Compound  Case  Theory  Remark  Total electron-impact ionization cross section at 12 eV [Å²]  Total electron-impact ionization cross section at 15 eV [Å²]  Total electron-impact ionization cross section at 20 eV [Å²]  Total electron-impact ionization cross section at 30 eV [Å²]  Total electron-impact ionization cross section at 50 eV [Å²]  Total electron-impact ionization cross section at 70 eV [Å²]
gaseous P(O)H  name: hydridooxophosphorus  binary-encounter-Bethe (BEB) theory on G0W0 levels//ωB97X-D3(BJ)  not checked against measurements  0.173  0.631  1.75  3.43  4.82  5.16
gaseous NbF5(AsH3)  name: (arsine)pentafluoroniobium  binary-encounter-Bethe (BEB) theory on G0W0 levels//ωB97X-D3(BJ)  not checked against measurements  0.0277  0.413  3.01  7.56  12.0  13.7
gaseous GaClI2  name: chlorodiiodogallium  binary-encounter-Bethe (BEB) theory on G0W0 levels//ωB97X-D3(BJ)  not checked against measurements  1.20  4.21  8.47  13.4  16.4  16.5
gaseous TiCl4(AsH3)  name: (arsine)tetrachlorotitanium  binary-encounter-Bethe (BEB) theory on G0W0 levels//ωB97X-D3(BJ)  not checked against measurements  0.487  3.50  9.29  16.5  21.8  22.5
gaseous SiF3(OtBu)  name: (tert-butoxy)trifluorosilane  binary-encounter-Bethe (BEB) theory on G0W0 levels//ωB97X-D3(BJ)  not checked against measurements  0.0303  0.776  3.90  9.74  15.4  17.2
gaseous LaCl3(SMe2)  name: trichloro(dimethyl sulfide)lanthanum  binary-encounter-Bethe (BEB) theory on G0W0 levels//ωB97X-D3(BJ)  not checked against measurements  0.960  4.80  10.9  18.9  25.1  26.0